First-principles data

With PET-OMat-S (machine-learned potential), we obtain for Sc<sub>8</sub>Rh<sub>4</sub>Co<sub>2</sub>NiPd in P2/m a formation energy of -0.75 eV/atom.
With LDA, we obtain for Ni<sub>3</sub>Ag<sub>3</sub>Au<sub>2</sub>In<sub>16</sub> in I222 an electronic density of states near the Fermi level (within about 0.4 eV) of 0.431 states/eV per atom.
Calculations on a neutral Ir vacancy (next to 8 Hf, 4 Ir and 2 Rh) in Hf<sub>6</sub>Ir<sub>5</sub>Rh in P-1 (24-atom simulation cell) with OFR2 yield an electronic density of states near the Fermi level (within about 0.4 eV) of 0.526 states/eV per atom.
With PBEsol, we obtain for CuZnAs (110) in F-43m (film thickness 10.1 Å) a WF of 4.74 eV.
Calculations on HfNi4Al3 in P4/mmm with r2SCAN yield an electronic density of states near the Fermi level (within about 0.4 eV) of 0.501 states/eV per atom.
With HSE06, we obtain for AlB<sub>2</sub>As<sub>3</sub> in I-4m2 a calculated largest energy gap near the Fermi level of 1.262 eV and a calculated E<sub>gap</sub> (HOMO-LUMO) of 1.262 eV.
With r2SCAN+rVV10, we obtain for Si replacing Te (site 2 of 4) in GeBi<sub>4</sub>Te<sub>7</sub> in P-3m1 (site fraction 1/21) (remark: doubtful) a substitution energy of 2.61 eV.
With PBEsol+DMFT, we obtain for F substituting for N in rock-salt MnN in Fm-3m (1 in 16) (remark: not the ground state) a largest long-lived d-shell local moment in the paramagnetic state of 3.992 μ_B and a largest equal-time local magnetic moment of any d shell of 4.130 μ_B.